Computed values

InGaS3(10-10) (R32), 5.5 Å film by GGA-PBEsol -> electron affinity χ 4.43 eV
rock-salt CaO (Fm-3m), (110) surface, 6.8 Å film by PBE+D3(BJ) -> electron affinity χ 1.47 eV; vs observed: CaO (Fm-3m): electron affinity = 0.8 eV (approximate)
InGaO3(0001) (R-3), 19.1 Å film by HSE06@PBE -> electron affinity χ 4.48 eV
GeSiO4(110) (C2221), 10.2 Å film by HSE06@PBE -> electron affinity χ 3.90 eV
InAs, (110)-oriented film, about 9 Å thick by GGA-PBE -> electron affinity χ 4.03 eV
B-Ta2O5(001), 8.0 Å film by r2SCAN meta-GGA -> electron affinity χ 5.25 eV; vs observed: Ta2O5 (phase not stated): electron affinity = 3.3 eV
zinc-blende AlP (F-43m), (110) surface, 3.9 Å film by GGA-PBEsol -> electron affinity χ 3.85 eV
alpha-cristobalite GeO2 (P41212), (100) surface, 7.5 Å film by GGA-PBE -> electron affinity χ 5.14 eV
In5PAs4(11-20) (R3m), 8.6 Å film by r2SCAN meta-GGA -> electron affinity χ 3.96 eV
GaAlAs2 (P3m1), (11-20) surface, 10.0 Å film by GGA-PBEsol -> electron affinity χ 4.04 eV
ZrSSe (P3m1), isolated sheet, 3 layers by PBE+D3(BJ) (remark: doubtful) -> electron affinity χ 5.29 eV
ScYN2, (11-20) film, about 8 Å thick by GGA-PBEsol -> electron affinity χ 1.83 eV
MgZn2S3, (010)-oriented film, about 12 Å thick ({110} on the underlying cubic axes) by PBE+D3(BJ) -> electron affinity χ 3.25 eV
HgZnTe2(11-20) (R3m), 4.4 Å film by HSEsol -> electron affinity χ 3.35 eV
InAlN2(11-20) (P3m1), 6.7 Å film by HSE06 hybrid DFT -> electron affinity χ 3.96 eV
CdI2-type SnSe2, isolated sheet, 5 layers by PBE+D3(BJ) -> electron affinity χ 5.29 eV; vs observed: SnSe2 (P-3m1): electron affinity = 5.18 eV (n-type)